formula; space group; case; method; remark; result
the gas-phase dissociative ionization e⁻ + InMe2(OMe) → InMe2 + OCH3⁺ (rearranged) + 2 e⁻; -; -; B2GP-PLYP-D3(BJ)//ωB97X-D3(BJ); not checked against measurements; thermochemical threshold energy at 0 K 10.57 eV
amorphous InGaZnO4 of low density (5.24 g/cm³); -; "Zn atom (bonded to 3 O; to 4 O without the defect; 2.28 Å from the defect) at an O vacancy (charge +2; the missing O was bonded to 2 Ga and 1 Zn; nearest metals Ga at 2.2 Å, Zn at 2.3 Å, Ga at 2.6 Å, Zn at 3.0 Å and Ga at 3.3 Å)"; DFT (r2SCAN); "such values missed their lab check; a learned potential made the glass; the structure isn't a minimum in HSE06; includes a lasting rearrangement of the glass"; "quadrupole coupling C_Q of ⁶⁷Zn 44.4 MHz; field-gradient asymmetry η 0.23"
amorphous SiO2 with 1.4 free OH per nm²; -; one impact of a neutral 25 eV Ar atom, incident along the normal, aimed at a point 0.1 Å from the highest Si atom, on a line that passes 1.28 Å from O at the top and 1.96 Å from H 0.1 Å above the top, slab at 0 K, depths below the host's highest atom, negative above it; r2SCAN molecular dynamics; "one trajectory, not a mean; a learned potential made the glass"; "kinetic energy of the slab (at 1.2 fs) 0.00 eV; kinetic energy of the slab (at 7.1 fs) 0.00 eV; kinetic energy of the slab (at 13.1 fs) 0.05 eV; kinetic energy of the slab (at 19.4 fs) 1.23 eV; kinetic energy of the slab (at 28.3 fs) 7.78 eV; kinetic energy of the slab (at 49.3 fs) 11.06 eV"
amorphous In-Ga-Zn oxide (In:Ga:Zn = 1:1:2); -; "O atom (neighbours Zn at 1.92 Å (which has 4 O), Zn at 1.96 Å (3 O), In at 2.17 Å (5 O), In at 2.29 Å (6 O); 3.41 Å from the defect) at an O vacancy holding one H (charge -1; as H on metal; the missing O was bonded to 1 In, 1 Ga and 2 Zn; nearest metals Zn at 1.9 Å, Zn at 1.9 Å, In at 2.5 Å, Ga at 2.9 Å and In at 3.4 Å)"; HSE06 ΔSCF on r2SCAN geometries; "not checked against measurements; a learned potential made the glass; it may ionize in a larger cell; metals trap two of the electrons, and in HSE06 such forms are almost never as stable as charge +1; includes a lasting rearrangement of the glass; without the cell's charged background, about 0.2 eV higher per unit of positive charge"; core-level O 1s binding-energy shift (relative to its element's mean in the defect-free film) -0.42 eV
HBr adsorbed on a free monolayer of h-BN; -; coverage 0.74 per nm², intact; rev-vdW-DF2//r2SCAN+rVV10; not checked against measurements; adsorption energy (negative if bound) -0.19 eV
vanadium disilicide; No. 180; H substituting for Si in an off-center position; DFT (PBEsol); not checked against measurements; "formation energy relative to that of H's most stable site (extreme V-rich limit, where a native defect costs no energy) 0.60 eV; formation energy relative to that of H's most stable site (extreme Si-rich limit, where a native defect costs no energy) 2.82 eV; formation energy relative to that of H's most stable site (chemical potentials midway between their two extremes) 1.48 eV"
CO adsorbed on the clean p(2×2) Si0.5Ge0.5(100) surface with buckled dimers; -; non-dissociative adsorption, θ = 0.82 nm⁻²; HSE06-D3//r2SCAN+rVV10; "the same calculation in r2SCAN+rVV10 missed its lab check; one random arrangement of the alloy"; adsorption energy (negative if bound) -1.00 eV
RuO4 adsorbed on bare TiSi2(001), Strukturbericht type C54; -; non-dissociative adsorption, θ = 0.64 nm⁻²; r2SCAN+rVV10; "partly dissociated, with a bond stretched by over 18%; the thin slab distorts; the surface is metastable, as it has a lower form; at best metastable, as a reacted form is lower in r2SCAN+rVV10; a bond of the surface opens"; "shortest bond from adsorbate Ru to surface Si 2.25 Å; shortest bond from adsorbate O to surface Ti 1.73 Å; shortest bond from adsorbate O to surface Si 1.66 Å; largest change in Ru-O bond length on adsorption 0.431 Å"
dititanium nitride; No. 136; Ge hopping between interstitial positions; DFT (r2SCAN); "not checked against measurements; a lower, disordered structure isn't counted"; "migration barrier (along [001]) 0.24 eV; migration barrier (in all three dimensions) 2.72 eV; solution energy at the highest saddle (against bulk Ge) 3.81 eV; energy of the true interstitial above the lowest form, where it takes a host atom's site 0.02 eV; migration barrier as a true interstitial, never resting on a host atom's site 0.22 eV"
C2H6 adsorbed on the Ru(10-11) surface; -; -; rev-vdW-DF2; -; "zero-point energy change on adsorption -0.02 eV; net Bader charge on the adsorbate 0.01 e; work function change on adsorption (one adsorbate per 0.93 nm²) -0.57 eV; highest harmonic wavenumber of the adsorbate 3026 cm-1"
amorphous Ga-Zn-O with Ga:Zn = 1:1; -; "Zn atom (bonded to 4 O; 3.31 Å from the defect) at interstitial H (charge -1; as H on metal; nearest metals Zn at 1.7 Å, Zn at 1.8 Å, Ga at 2.5 Å, Zn at 3.1 Å and Ga at 3.3 Å)"; HSE06 on r2SCAN geometries; "such values missed their lab check; a learned potential made the glass; usually not the lowest form at this charge"; quadrupole coupling C_Q of ⁶⁷Zn -26.2 MHz
the gas-phase dissociation W(CO)4(NCMe) → W(CO)3(NCMe) + CO; -; NCMe: acetonitrile; ωB97M-V//ωB97X-D3(BJ); not checked against measurements; bond dissociation energy at 0 K 1.75 eV
*CH2OH → *CHOH + *H over Mo(111); -; -; r2SCAN+rVV10//rev-vdW-DF2; not checked against measurements; reaction energy (each species adsorbed separately) -0.01 eV
hydroxylated (-111) face of monoclinic-phase HfO2 bearing 2.3 terminal and 2.3 bridging OH groups per square nanometer; -; "Hf atom (in C8H13HfO; bonded to O and 6 C, and to 2 O of the surface) of the adsorbed product of the step O-H* + Hf(MeCp)2Me(OMe) → O-Hf(MeCp)Me(OMe)* + MeCpH, adsorbate coverage of 0.76 per nm²"; r2SCAN on r2SCAN+rVV10 geometries; the product may have lower forms; "Bader charge of Hf (ground state) 2.37 e; Bader charge of Hf (with the core hole, counting its charge) 2.36 e; adsorbate's gain of Bader electrons with the core hole (which overstates the charge transfer) 0.37"
fragmentation of a free PtI molecule into Pt⁺ + I⁻ by inelastic electron scattering; -; -; ωB97M-V//ωB97X-D3(BJ); not checked against measurements; thermochemical threshold energy at 0 K 8.25 eV
amorphous In-Ga-O with In:Ga = 1:2; -; "O atom (bonded to 2 In and 1 Ga; 3.40 Å from the defect) at an O vacancy (charge 0; the missing O was bonded to 4 In; nearest metals In at 1.9 Å, In at 2.1 Å, In at 2.2 Å, Ga at 3.3 Å and In at 3.6 Å)"; DFT (r2SCAN); "such values missed their lab check; a learned potential made the glass"; "quadrupole coupling C_Q of ¹⁷O 3.65 MHz; field-gradient asymmetry η 0.53"
lanthanum-doped HfO2/SiO2 on (001) silicon; -; "Si dangling bond (backed by two Si and one O) (charge +1; 0.9 Å into the Si from the Si/SiO2 interface at the channel's upper face; nearest its centre are Si at 0.0 Å, O at 1.6 Å and Si at 2.3 Å) in a stack"; PBEsol on HSE06 geometries; "atoms' shifts narrowly missed their lab check; one small model of the interface"; "initial-state Si 2p binding-energy shift caused by the defect (one atom 0.0 Å from the defect's centre) 1.41 eV; initial-state O 1s binding-energy shift caused by the defect (one atom 1.6 Å from the defect's centre) 0.95 eV; initial-state Si 2p binding-energy shift caused by the defect (mean over 2 atoms 2.3 Å from the defect's centre) 0.65 eV; initial-state Si 2p binding-energy shift caused by the defect (one atom 3.1 Å from the defect's centre) 0.44 eV; initial-state Si 2p binding-energy shift caused by the defect (mean over 2 atoms 3.3 Å from the defect's centre) 0.45 eV; initial-state Si 2p binding-energy shift caused by the defect (mean over 2 atoms 3.8 Å from the defect's centre) 0.30 eV"
SiGe (space group F-43m) doped with 8.7×10²⁰ cm⁻³ Sb occupying 3.7% of the Ge sublattice; -; neutral dopants arranged periodically in an ordered alloy, fixed undoped r2SCAN cell, without spin-orbit interaction; DFT (r2SCAN); the same calculation in HSE06 missed its lab check; "optical effective mass (undoped host with as many electrons in rigid bands) 0.377 m_e; unscreened plasma energy (undoped host with as many electrons in rigid bands) 1.78 eV"
O_i in a-In-Ga-Zn-O (In:Ga:Zn = 4:1:1); -; peroxide-type site, coordination in charge state 0: O_a (Zn 2.04 Å, In 2.20 Å, In 2.46 Å), O_b (In 2.10 Å, In 2.35 Å); HISS; "a learned potential made the glass; not checked against measurements, and a related check on crystals missed; one site in one model"; "transition level below conduction band (0/-2) 1.19 eV; transition level above valence band (0/-2) 1.81 eV"
4H-carborundum; -; B interstitial (B(i)), 4H polytype, +3 charge state, defect concentration 1×10²⁰ cm⁻³, free-carrier scattering neglected, directionally averaged; r2SCAN + T-matrix and Boltzmann transport; "this method missed its lab check on dopants that give free carriers; the defect's scattering is probably a little low"; "lattice thermal conductivity at 200 K 633 W/(m K); lattice thermal conductivity at 400 K 202 W/(m K); lattice thermal conductivity at 600 K 124 W/(m K)"
hydroxylated α-Al2O3(0001) surface with 15.3 bridging OH groups per nm²; -; "B atom (in B2H5; bonded to 3 H and B, and to O of the surface) of the adsorbed product of the step O-H* + B2H6 → O-B2H5* + H2, adsorbate coverage of 0.73 per nm²"; r2SCAN+rVV10; the product may have lower forms; "shortest bond length B-H 1.20 Å; longest bond length B-H 1.42 Å; bond length B-B 1.80 Å; bond length B-O (to the surface) 1.35 Å; height above the adsorbate-free surface's top heavy atom 1.4 Å"
SiO2 on the {0001} faces of 4H-SiC; -; "Si atom (bonded to 4 C at 1.70 to 1.90 Å; bonded to the added C; 4.0 Å into the 4H-SiC from the interface at the C face (000-1) of 4H-SiC) at interstitial C (charge -2; 5.9 Å into the 4H-SiC from the interface at the C face (000-1) of 4H-SiC) in a stack"; HSE06 ΔSCF; "atoms' shifts narrowly missed their lab check; one small model of the interface; includes a wider rearrangement of the stack; atoms move off their sites; the frozen core made Si's shifts 12% too large in test molecules"; core-level Si 2p binding-energy shift (relative to the same atom without the defect) -2.01 eV
gas-phase dissociative ionization e⁻ + c-C6H12 → C6H11 (SMILES [CH]1CCCCC1) + H⁺ + 2 e⁻; -; parent molecule: cyclohexane; r2SCAN-D4//ωB97X-D3(BJ); -; thermochemical threshold energy at 0 K 17.54 eV
the aqueous cleavage of the Si-C bond of Si(OH)3-CH2Cl (a cluster model of a low-k film, as made or after a plasma) by OH⁻; -; 3 further explicit waters, etchant at 1 mol/L, associative path; ωB97M-V/SMD//B3LYP-D4; "this method missed its lab check; the change with temperature is unreliable"; "Gibbs energy barrier at 80 °C (largest rise from the reactants or any minimum reached first) 92.8 kJ/mol; log10 of the Eyring rate per bond in s⁻¹ (80 °C, 1 mol/L of etchant) -0.9"
gas-phase DEA reaction MoCl2I + e⁻ → MoCl2 + I⁻; -; -; r2SCAN-D4//ωB97X-D3(BJ); not checked against measurements; thermochemical threshold energy at 0 K -0.28 eV
Rh(CO)3* → Rh(CO)2* + CO* on Rh(111); -; -; harmonic transition-state theory on optB88-vdW//rev-vdW-DF2; the same calculation in rev-vdW-DF2 missed its lab check on barriers; "log10 of the forward rate constant in s⁻¹ (200 °C) 10.9; log10 of the forward rate constant in s⁻¹ (300 °C) 11.3; log10 of the forward rate constant in s⁻¹ (400 °C) 11.6; log10 of the backward rate constant in s⁻¹ (300 °C, per site at unit coverages) 9.8"
SiF4 adsorbed on bare θ-TaN(0001), ending in Ta; -; coverage 1.12 per nm², intact; vdW-DF2; "the surface is metastable, as it has a lower form; at best metastable, as a reacted form is lower in r2SCAN+rVV10"; shortest bond from adsorbate F to surface Ta 2.25 Å
Mo(110)/m-HfO2(001) (P21/c)/Mo(110) capacitor under short-circuit boundary conditions; -; 8 cation planes thick, clamped to the polar phase's lattice, twofold axis a along the polar phase's long axis, bcc Mo strained to fit the film, abrupt single-domain model; LDA on r2SCAN+rVV10 geometries; the same calculation in HSE06 missed its lab check; "electron barrier (mean of both interfaces) 1.00 eV; hole barrier (mean of both interfaces) 2.96 eV"
reaction Ir(acac)3* → Ir(CH3C(O)CC(CH3)O)(acac)2* + H* on Ir(111) precovered with 15.5 Si per nm²; -; 1.61 nm² cell, acac: acetylacetonate; r2SCAN+rVV10//rev-vdW-DF2; the same calculation in rev-vdW-DF2 missed its lab check on clean surfaces' barriers; "activation barrier from the adsorbed reactant 0.08 eV; energy of the transition state relative to the gas-phase reactant -0.71 eV"
the second intermediate in the aqueous cleavage of the Si-O bond of Si(OSiH3)3-OH (a cluster model of SiO2) by NH3; -; "3 further explicit waters, etchant at 1 mol/L, associative path; at this point: adduct"; B3LYP-D4/C-PCM; -; "Si-O distance (bond to the leaving group) 1.745 Å; Si-N distance (new bond) 1.971 Å; angle between the new bond and the bond to the leaving group 175 degrees"
isolated neutral Mn–Hf diatomic system; -; ΔE = E_pair − ΣE_atom, lowest electronic state identified; scalar-relativistic Hartree-Fock; "not checked against measurements; lacks spin-orbit coupling, which matters here"; "interaction energy (1.6 Å apart) 11.66 eV; interaction energy (1.8 Å apart) 6.514 eV; interaction energy (2 Å apart) 3.752 eV"
ruthenium monoaluminide; No. 221; free-standing [100] NW (diameter 0.58 nm), 6-atom Al3Ru3 repeat unit; RPBE on rescaled r2SCAN geometries; -; "largest atomic magnetic moment 0.44 μB; lowest atomic magnetic moment (negative if opposed to the largest) -0.01 μB; net sum of the atomic magnetic moments (per 6-atom cell) 1.24 μB"